Calculated properties

gas-phase ion-pair formation e⁻ + Ti(NMe2)3(OSiH3) → Ti(NMe2)2(OSiH3)⁻ + NMe2⁺ (rearranged) + e⁻ / B2GP-PLYP-D3(BJ)//ωB97X-D3(BJ) (remark: not checked against measurements; a ground state's spin is unsure) / thermochemical threshold energy at 0 K: 9.16 eV
gas-phase dissociative ionization e⁻ + Cr(CO)5(SMe2) → Cr(CO)4(SMe2)⁺ + CO + 2 e⁻ / ωB97M-V//ωB97X-D3(BJ) (remark: not checked against measurements; far from the other functionals; the double hybrid and the other functionals disagree; a ground state's spin is unsure) / thermochemical threshold energy at 0 K: 8.09 eV
gas-phase dissociative ionization e⁻ + SeH(OSiMe3) → SeH⁺ + OSiMe3 + 2 e⁻ / PBE0-D3(BJ)//ωB97X-D3(BJ) (remark: not checked against measurements) / thermochemical threshold energy at 0 K: 12.37 eV
the gas-phase ion-pair formation e⁻ + SnMe2(iPr) → SnMe2⁻ + iPr⁺ + e⁻ / CCSD(T)//ωB97X-D3(BJ) (remark: not checked against measurements) / thermochemical threshold energy at 0 K: 8.04 eV